When an O atom (bonded to 1 In and 2 Ga; 2.98 Å from the defect) at an O vacancy holding one H (charge -1; as H on metal; the missing O was bonded to 1 Ga and 3 Zn; nearest metals Ga at 1.6 Å, Zn at 1.6 Å, Ga at 2.0 Å, Ga at 3.2 Å and Ga at 3.3 Å) in amorphous phase of In-Ga-Zn-O with 1:3:2 cation stoichiometry is calculated with LAK on r²SCAN geometries (remark: such values missed their lab check; a learned potential made the glass; it may ionize in a larger cell; metals trap two of the electrons, and in HSE06 such forms are almost never as stable as charge +1), the ¹⁷O C_Q is 4.75 MHz. We ran CCSD(T)//ωB97X-D3(BJ) on dissociative electron capture by gaseous OCH$_3$ to give CH$_3$⁻ and atomic oxygen (parent molecule: methoxy radical) (remark: not checked against measurements) and found that its reaction threshold energy from thermochemistry at 0 K is 3.71 eV. When a P atom (bonded to 3 H, and to Ru of the surface) of intact adsorbed PH3 on clean RuAl(110) (at a coverage of 1.00/nm²) is calculated with RPBE ΔSCF on r²SCAN+rVV10 geometries (remark: its lab check passed, but had no case like this; at best metastable, as a reacted form is lower), the P 2p3/2 XPS peak position on a Fermi-referenced binding-energy scale calibrated with one measured line is 130.58 eV. When the etch step *RhBr + *Br → RhBr2(g) (the Rh is an adatom, and takes Br from the terrace) on Rh(111) with a terrace Br coverage of 1.0 nm⁻² (in-plane supercell area: 0.99 nm2) is calculated with rev-vdW-DF2//r²SCAN+rVV10 (remark: not checked against measurements; its electronic state is in doubt; r2SCAN+rVV10's magnetism here may be an artefact), the ΔE$_r$ for forming the adsorbed products, before they desorb is -0.23 eV. We ran ωB97X-D3(BJ) on the product complex of the gas-phase ligand exchange Ir(CH2CHCH2)(CO)3 + Si2H6 → IrH(CO)3 + CH2CHCH2SiH2SiH3 (singlet) and found that its entropy relative to the separated reactants at 298 K and 1 bar is -169.6 J/(mol K) and its Hirshfeld charge of the first reactant fragment is 0.03 e. When a N–Al defect pair (N$_\text{O}$–Al$_\text{Hf}$) in HfZrO$_4$ (#7) (ordered alloy, ground-state structure in each charge state) is calculated with hybrid DFT (HSE06) (remark: the supercell may bias an open shell's anisotropy; not checked against measurements), the strain derivative of the defect formation energy, dE_f/dε, for biaxial tension in the (001) plane, q = +3, E$_F$ at the VBM is -85 meV/% and the formation energy change per unit tensile strain under [100] uniaxial stress, q = +3, E$_F$ at the valence band maximum is -66 meV/%. When a vacancy–F defect pair (v$_\text{O}$–F$_\text{O}$) in alpha-Al$_2$O$_3$ (defect charge of -1) is calculated with DFT (r2SCAN) (remark: leaves out electrons in basins with no nucleus), the Bader atomic charge at a single Al site (distance to defect centre: 1.3 Å) is 2.03 e, the Bader atomic charge at a single Al site (distance to defect centre: 1.4 Å) is 2.10 e, the Bader atomic charge at a single O site (distance to defect centre: 2.2 Å) is -1.69 e, the avg. Bader charge (2 O sites, 2.5 Å from defect center) is -1.69 e, the Bader atomic charge at a single Al site (distance to defect centre: 2.6 Å) is 2.52 e and the Bader atomic charge at a single O site (distance to defect centre: 2.9 Å) is -1.65 e. We ran LAK on r²SCAN geometries on R3m-phase InGaZnO$_4$ doped on the Zn site at Be/(Be + Zn) = 11.1 at.% (1.4×10²¹ Be atoms/cm³) (crystalline, separate Ga and Zn layers, periodic dopants (q = 0), undoped r2SCAN cell, w/o SOC) (remark: not checked against measurements) and found that its electron–dopant scattering potential (rms matrix element × cell volume) for states 0.73 Å⁻¹ apart and 1.51 eV from the band edge is 20 eV Å³.